Computed values

1. Ga2Al3P3Sb2 (Imm2): WC (remark: doubtful) average electron effective mass 0.13 m_e